| Crystal | Case | Functional | Remark | Result |
|---|---|---|---|---|
| antipolar orthorhombic (Pbca) Hf0.5Zr0.5O2 doped with 6.25 cat.% Ce | film constrained in plane to the (001) net of the polar phase, biaxially strained by 0%, own lowest-energy orientation, alloy modeled by one Hf15Zr15Ce2O64 SQS | r2SCAN+rVV10 | - | average Bader charge of Ce 2.41 e; average Bader charge of Hf 2.73 e; average Bader charge of Zr 2.69 e; average Bader charge of O -1.35 e |
| tetragonal (P42/nmc) HfO2 with Ce on 12.5% of the cation sites, with the dopants clustered on neighbouring sites | stress-free, Hf28Ce4O64 cell | r2SCAN+rVV10 | the tetragonal cell is distorted, and is tetragonal only on average | average Bader charge of Ce 2.41 e; average Bader charge of Hf 2.74 e; average Bader charge of O -1.35 e |
| layer-doped antipolar Pbca HfO2 (6.25% Ce on a cation basis, filling in turn neighboring cation planes whose normal is the polar phase's b axis) | no external stress, supercell composition Hf30Ce2O64 | r2SCAN+rVV10 | - | average Bader charge of Ce 2.42 e; average Bader charge of Hf 2.73 e; average Bader charge of O -1.36 e |
| Ce-substituted Pca2₁ ZrO2, 6.25% of cation sites | (111) film, +3% biaxial strain, one Zr30Ce2O64 SQS | r2SCAN+rVV10 | - | average Bader charge of Ce 2.42 e; average Bader charge of Zr 2.69 e; average Bader charge of O -1.34 e |